Computed values

Within PBE0-D3(BJ)//ωB97X-D3(BJ), I atom loss from gaseous CH2FI to form CH2F (remark: not checked against measurements) is found to have a bond dissociation energy at 0 K of 2.25 eV.
Within CCSD(T)//ωB97X-D3(BJ), the gas-phase dissociation Ru(OH)3 → Ru(OH)2 + OH (remark: not checked against measurements) is found to have a bond dissociation energy at 0 K of 3.02 eV.